Computed values

glassy InGaZnO₄, O atom (neighbours Ga at 1.89 Å (which has 4 O), Ga at 1.91 Å (4 O), Zn at 2.08 Å (4 O), Zn at 2.14 Å (4 O); 2.8 Å from the defect) at an O vacancy (charge 0; the missing O was bonded to 2 Ga and 1 Zn; nearest metals Ga at 1.3 Å, Zn at 1.9 Å, Ga at 2.5 Å, Ga at 3.1 Å and Zn at 3.4 Å); HSE06 ΔSCF on r2SCAN geometries (remark: not checked against measurements; a learned potential made the glass); O 1s BE shift vs. mean O BE of the defect-free film 1.08 eV